{"compound": "N on O's site in amorphous InGaZnO4 of low density (5.24 g/cm³)", "system": "at an O site originally bonded to Zn at 2.00 Å, In at 2.04 Å, In at 2.05 Å", "method": "DD-PBE0", "remark": "a learned potential made the glass; not checked against measurements, and a related check on crystals missed; one site in one model", "trap depth E_c − E_t (-1/+1) [eV]": 1.17, "trap level E_t − E_v (-1/+1) [eV]": 2.50}